Computed values

Within PBEsol, a (100)-oriented tetragonal ZrCuSiAs surface (P4/nmm) (t_film = 3.6 Å) is found to have an average nearest-neighbor distance of 2.453 angstrom, a slab thickness d between the centres of the outermost atoms of 2.914 angstrom and a minimum interatomic distance of 2.348 angstrom.

The (11-20) surface of In2PAs (P3m1) (4.3 Å film) was studied in PBE, where its average nearest-neighbor distance equals 2.543 angstrom, its slab thickness d between the centres of the outermost atoms equals 2.808 angstrom and its minimum interatomic distance equals 2.512 angstrom.

a (010)-oriented Rh2O3(II)-type In2O3 surface (t_film = 11.2 Å) was studied in PBE, where its average nearest-neighbor distance equals 2.132 angstrom, its slab thickness d between the centres of the outermost atoms equals 10.63 angstrom and its minimum interatomic distance equals 2.032 angstrom.

a (100)-oriented tetragonal Cd3SSe2 surface (I-4m2) (t_film = 4.3 Å) was studied in r2SCAN, where its average nearest-neighbor distance equals 2.526 angstrom, its slab thickness d between the centres of the outermost atoms equals 3.210 angstrom and its minimum interatomic distance equals 2.460 angstrom.

Within PBE, the (110) surface of monoclinic CaAl2C2 (calcium aluminum carbide) (P2/m) (t_film = 7.5 Å) is found to have an average nearest-neighbor distance of 2.049 angstrom, a slab thickness d between the centres of the outermost atoms of 5.058 angstrom and a minimum interatomic distance of 1.897 angstrom.

A sheet of MnPSe3 (R-3) (1 layer) was studied in rev-vdW-DF2 (remark: not the ground state), where its average nearest-neighbor distance equals 2.322 angstrom, its out-of-plane distance between the outermost atoms equals 3.367 angstrom and its a-axis length equals 6.302 angstrom.

Within PBEsol, a (11-20)-oriented L11 PtAg surface (R-3m) (t_film = 5.6 Å) is found to have an average nearest-neighbor distance of 2.672 angstrom, a slab thickness d between the centres of the outermost atoms of 4.320 angstrom and a minimum interatomic distance of 2.592 angstrom.

a (010)-oriented monoclinic PtNiGeSi surface (P2_1/m) (t_film = 3.6 Å) was studied in PBE, where its average nearest-neighbor distance equals 2.294 angstrom, its slab thickness d between the centres of the outermost atoms equals 3.150 angstrom and its minimum interatomic distance equals 2.206 angstrom.